First-principles data

DFT-r2SCAN gives hexagonal BaHfSi₃O₉ (P6̄c2) (at 300 K) a lattice thermal conductivity (a) of 2.3 W/(m K), a lattice thermal conductivity (b) of 2.3 W/(m K) and a lattice thermal conductivity (c) of 3.7 W/(m K).
r2SCAN+rVV10 predicts that BaIn2Se2S2 (Cccm) (at 600 K) has a lattice thermal conductivity of 1.3 W/(m K), an isotopically pure lattice thermal conductivity of 1.3 W/(m K), a lattice thermal conductivity in 100 nm grains of 0.97 W/(m K), a lattice thermal diffusivity of 0.92 mm²/s, an isochoric heat capacity of 1.38 MJ/(m³ K) and a heat capacity weighted anharmonic linewidth percent of frequency of 5.3.
r2SCAN+U+rVV10 gives monoclinic W₆PCl₁₇ (C2) (at 300 K) a lattice thermal conductivity (a) of 0.75 W/(m K), a lattice thermal conductivity (b) of 0.50 W/(m K) and a lattice thermal conductivity (c) of 1.1 W/(m K).
DFT-r2SCAN predicts that monoclinic palladium niobium oxide PdNb₂O₆ (C2/c) (at 300 K) has a lattice thermal conductivity (a) of 4.3 W/(m K), a lattice thermal conductivity (b) of 4.6 W/(m K) and a lattice thermal conductivity (c) of 8.7 W/(m K).
DFT-r2SCAN predicts that SrZrSi3O9 (P-6c2) (at 600 K) has a lattice thermal conductivity (a) of 1.7 W/(m K), a lattice thermal conductivity (b) of 1.7 W/(m K) and a lattice thermal conductivity (c) of 2.3 W/(m K).
DFT-r2SCAN predicts that rhombohedral strontium palladium oxide Sr₄PdO₆ (R3̄c) (at 600 K) has a lattice thermal conductivity (a) of 1.9 W/(m K), a lattice thermal conductivity (b) of 1.9 W/(m K) and a lattice thermal conductivity (c) of 2.4 W/(m K).
DFT-r2SCAN predicts that rhombohedral ordered In₀.₅Al₀.₅F₃ (R3̄) (at 300 K) has a lattice thermal conductivity of 6.2 W/(m K), an isotopically pure lattice thermal conductivity of 6.2 W/(m K), a lattice thermal conductivity in 100 nm grains of 4.2 W/(m K), a lattice thermal diffusivity of 2.3 mm²/s, an isochoric heat capacity of 2.64 MJ/(m³ K) and a heat capacity weighted anharmonic linewidth percent of frequency of 2.5.
DFT-r2SCAN predicts that rhombohedral zinc gallium oxide Zn₂Ga₂O₅ (R3m) (at 300 K) has a lattice thermal conductivity of 10 W/(m K), an isotopically pure lattice thermal conductivity of 10 W/(m K), a lattice thermal conductivity in 100 nm grains of 7.0 W/(m K), a lattice thermal diffusivity of 3.5 mm²/s, an isochoric heat capacity of 2.93 MJ/(m³ K) and a heat capacity weighted anharmonic linewidth percent of frequency of 3.0.